DFT results

crystal & symmetry & lab value & theory & bulk modulus B$_0$ [GPa] \\
\hline
hexagonal Bi$_3$CuZr$_5$ & P6$_3$/mcm & - & DFT (r2SCAN) & 111 \\
orthorhombic ZrFe$_3$O$_8$ & Immm & - & DFT (r2SCAN) & 158 \\
HfAu2 & Immm & - & DFT (r2SCAN) & 170 \\
rock-salt indium(III) antimonide & Fm$\bar{3}$m & InSb (zincblende, F-43m): bulk modulus = 48 GPa (low-temperature limit) & r2SCAN+rVV10 & 59 \\
calcium metagermanate wollastonite & P$\bar{1}$ & bulk modulus = 82 GPa (wollastonite) & DFT (r2SCAN) & 88 \\
zinc-blende gallium bismide & F$\bar{4}$3m & - & r2SCAN+rVV10 & 45 \\
hexagonal MnTaSi & P$\bar{6}$2m & - & DFT (r2SCAN) & 168 \\
rhombohedral BeCu$_4$Er & R3m & - & DFT (r2SCAN) & 125 \\